Calculated properties

formula; symmetry; functional; result; measured
Pb2Sn7Te10; P4/mmm, tetragonal; r²SCAN+rVV10; "density 6.70 g cm⁻³; decomposition energy (negative if stable) 61 meV per atom; cohesive energy (E_coh) 3.18 eV/atom; DOS at EF 0.53 per eV per atom"; -
NaCu31O48; R3, rhombohedral; r²SCAN+U; "density 6.05 g cm⁻³; DOS at EF 0.193 per eV per atom"; -
LiDyO2; P21/c, monoclinic; DFT (r2SCAN); "density 6.46 g cm⁻³; decomposition energy (negative if stable) 13 meV per atom"; -
Sm2MgSiO6; P21/c; DFT (r2SCAN); "density 7.03 g cm⁻³; decomposition energy (negative if stable) 48 meV per atom"; -
Y3Ga3Ti2O12; Ia-3d, cubic; DFT (r2SCAN); "density 5.33 g cm⁻³; decomposition energy (negative if stable) 62 meV per atom; cohesive energy (E_coh) 6.28 eV/atom"; -
ScC (scandium monocarbide); Pnma, orthorhombic; DFT (r2SCAN); "density 3.81 g cm⁻³; decomposition energy (negative if stable) 8 meV per atom; cohesive energy (E_coh) 6.41 eV/atom; DOS at EF 0.27 per eV per atom"; ScC (Fm-3m): density 3.59 g/cm³
Cs2La2S3; R-3m; r²SCAN+rVV10; "density 4.14 g cm⁻³; cohesive energy (E_coh) 4.68 eV/atom"; -
Ni3Ge2Si; Pmmn, orthorhombic; DFT (r2SCAN); "density 7.79 g cm⁻³; decomposition energy (negative if stable) 133 meV per atom; cohesive energy (E_coh) 4.62 eV/atom; DOS at EF 0.29 per eV per atom"; -
Fe2AlB2; Pbam, orthorhombic; DFT (r2SCAN); "density 5.96 g cm⁻³; decomposition energy (negative if stable) -61 meV per atom; cohesive energy (E_coh) 5.37 eV/atom; DOS at EF 0.12 per eV per atom"; -
Hf12O23; C2, monoclinic; DFT (r2SCAN); "density 10.50 g cm⁻³; decomposition energy (negative if stable) 71 meV per atom; cohesive energy (E_coh) 7.73 eV/atom"; -
MgAs2O6; P-31m; r²SCAN+rVV10; "density 5.06 g cm⁻³; decomposition energy (negative if stable) -70 meV per atom; cohesive energy (E_coh) 4.62 eV/atom"; -
Sr2CaO3; Fddd, orthorhombic; DFT (r2SCAN); "density 4.55 g cm⁻³; decomposition energy (negative if stable) 26 meV per atom; cohesive energy (E_coh) 5.40 eV/atom"; -
LaPd2Ga3; P6/mmm; DFT (r2SCAN); "density 8.47 g cm⁻³; decomposition energy (negative if stable) 19 meV per atom; cohesive energy (E_coh) 4.24 eV/atom; DOS at EF 0.38 per eV per atom"; -
Ti4ON; I41md, tetragonal; DFT (r2SCAN); "density 5.01 g cm⁻³; decomposition energy (negative if stable) 23 meV per atom; cohesive energy (E_coh) 6.09 eV/atom; DOS at EF 0.44 per eV per atom"; -
CuReO4 (copper(I) perrhenate); P2/c, monoclinic; DFT (r2SCAN); "density 7.97 g cm⁻³; decomposition energy (negative if stable) -3 meV per atom; cohesive energy (E_coh) 5.24 eV/atom"; CuReO4 (phase not stated): density 5.7 g/cm³
Sr4PtO6; Cmce, orthorhombic; DFT (r2SCAN); "density 6.45 g cm⁻³; decomposition energy (negative if stable) 42 meV per atom; cohesive energy (E_coh) 5.17 eV/atom"; -
CaZrN2; I41/amd, tetragonal; DFT (r2SCAN); "density 5.03 g cm⁻³; decomposition energy (negative if stable) 90 meV per atom; cohesive energy (E_coh) 6.01 eV/atom"; -
Y5NiBi2; Pnma, orthorhombic; DFT-PBEsol; "density 7.19 g cm⁻³; decomposition energy (negative if stable) 10 meV per atom; DOS at EF 1.07 per eV per atom"; -
Y5GaSiS3; Cm, monoclinic; DFT (r2SCAN); "density 4.62 g cm⁻³; decomposition energy (negative if stable) 39 meV per atom; cohesive energy (E_coh) 5.41 eV/atom; DOS at EF 0.23 per eV per atom"; -
tetragonal caesium azide; -; DFT (r2SCAN); "density 3.32 g cm⁻³; decomposition energy (negative if stable) -14 meV per atom; cohesive energy (E_coh) 3.95 eV/atom"; density 3.5 g/cm³ (approximate)
Th2Ta2O9; C2221, orthorhombic; DFT (r2SCAN); "density 9.60 g cm⁻³; decomposition energy (negative if stable) 26 meV per atom; cohesive energy (E_coh) 7.69 eV/atom"; -
Mg7Zn2As2Te6; P-4m2, tetragonal; r²SCAN+rVV10; "density 4.06 g cm⁻³; decomposition energy (negative if stable) 56 meV per atom; cohesive energy (E_coh) 2.99 eV/atom"; -
BeAu2O4; I41/a, tetragonal; r²SCAN+rVV10; "density 9.62 g cm⁻³; decomposition energy (negative if stable) 98 meV per atom; cohesive energy (E_coh) 4.17 eV/atom"; -
WTeSe; C2/m, monoclinic; rev-vdW-DF2; "density 9.09 g cm⁻³; decomposition energy (negative if stable) 16 meV per atom; DOS at EF 0.25 per eV per atom"; -